First-principles data

Calculations on Nb1 Pt2 Ta1 (space group No. 12) with DFT (LDA) (remark: doubtful: it includes the strain energy of another functional's geometry) yield an energy relative to the composition-weighted average of NbPt and TaPt in their Pmma forms of -3.819 meV per atom.